DFT results

When AlS in P-3m1 is calculated with rev-vdW-DF2, the bulk modulus is 34 GPa.